Computed values

Within WC, TaPt (P4/nmm) is found to have a calculated band gap of 0.0 eV. Experiment gives TaPt (phase not stated) a band gap of 0 eV (a metal, no gap).

Within HSE, Bi1 Mg3 N1 (Pm-3m) is found to have a calculated band gap of 1.3 eV.

Within r²SCAN50, Al3 Ga2 In1 Sb6 (P3m1) is found to have a calculated band gap of 2.8 eV.

Al1 B1 Ga2 N3 P1 (Pm) was studied in PBEsol+D3(BJ), where its calculated band gap equals 0.9 eV.

Within DSH, Ag1 Cl4 In1 (I-4) (lattice fixed to that of NaInCl₄) is found to have a calculated band gap of 5.9 eV.

ZrPt2S2Se4 (Cm) was studied in rVV10, where its calculated band gap equals 0.4 eV.

Mg3HgS4 (Cmmm) was studied in HSEsol, where its calculated band gap equals 1.1 eV.

Within HSE, Cd2HgTe3 (Imm2) is found to have a calculated band gap of 0.9 eV.

Within HSE, RbYRuH6 (F-43m) is found to have a calculated band gap of 3.4 eV.

Within r²SCAN+rVV10, Mo1 O4 S4 W3 (Pm) (-2% strain applied along the [100] axis) is found to have a calculated band gap of 0.9 eV.

CdGeN2 (I-42d) was studied in DD-r²SCANH, where its calculated band gap equals 2.1 eV.

Within PBE0, half-Heusler VFeSb is found to have a calculated band gap of 2.1 eV.

Within DFT-LDA, Bi1 F1 S1 (P3m1) is found to have a calculated band gap of 1.5 eV.

Within LC-ωPBE, O8 Sn1 Zn6 (Fm-3m) is found to have a calculated band gap of 8.1 eV.

Within DFT-LDA, PbSiP2 (I-42d) is found to have a calculated band gap of 0.0 eV.

Ba2 Mo1 O6 Sr1 (Fm-3m) was studied in HSE, where its calculated band gap equals 3.5 eV.

K2Na2SeTe (P4mm) was studied in SCAN, where its calculated band gap equals 2.5 eV.

lithium aluminum disulfide (P6₃/mmc) was studied in PBE0, where its calculated band gap equals 3.6 eV.

Cd1 Hg2 In3 S3 Sb3 (Cm) was studied in HSE, where its calculated band gap equals 0.4 eV.

Within AM05, Si4GeSn3 (P2) (+1.2% uniaxial strain along [001]) is found to have a calculated band gap of 0.0 eV.

Within r²SCAN+rVV10, NaInSe2 (P-3m1) is found to have a calculated band gap of 1.7 eV.

NaAlTe2 (I-42d) (on the lattice of AgAlTe2) was studied in HSE, where its calculated band gap equals 3.5 eV.

Hf1 S2 Se2 Zr1 (Cm) was studied in MN12-SX, where its calculated band gap equals 1.5 eV.

Within HISS, ordered In₀.₇₅Ga₀.₂₅Se (R3m) ((0001) biaxial strain, ε = -1.5%) is found to have a calculated band gap of 1.8 eV.